fluorinated monoclinic HfO2(001), with 7.6 bridging F per nm², F atom (bonded to Mo, and to Hf of the surface; one of 3 alike) of intact adsorbed MoF6, coverage 0.95 per nm² | r²SCAN ΔSCF on r²SCAN+rVV10 geometries (remark: its lab check passed, but had no case like this; one of several forms of this termination; the surface is metastable, as it has a lower form; partly dissociated, with a bond stretched by over 18%; at best metastable, as a reacted form is lower) | binding energy Eb of the fluorine 1s level with respect to the vacuum level of the surface without adsorbates (calibrated to one measured line) 691.06 eV